Computed values

| Compound | System | Functional | Remark | pre-reaction adsorption energy (negative = energetically favorable) [eV] | Reaction energy with reactants and products at infinite separation [eV] | Energy of the adsorbed products relative to the separated reactants, prior to desorption [eV] | Energy change on desorption of the product molecule (adsorbed → gas) [eV] |
|---|---|---|---|---|---|---|---|
| (101)-oriented alpha-cristobalite SiO2 with a silanol number of 4.9 OH/nm2 (all single silanols) | reaction Si-O-H* + InMe3 → Si-O-InMe2* + CH4 (next cycle's ligand exchange; following O-H* + SiCl4 → O-SiCl3* + HCl and then O-SiCl3* + H2O → O-SiCl2(OH)* + HCl and then O-SiCl2(OH)* + H2O → O-SiCl(OH)2* + HCl and then O-SiCl(OH)2* + H2O → O-Si(OH)3* + HCl; the grafted Si is bonded to one O of the surface), simulation cell of area 1.63 nm² | HSE06-D3(BJ)//r2SCAN+rVV10 with a CCSD(T) cluster correction | not checked against measurements | -0.94 | -1.58 | -1.74 | 0.16 |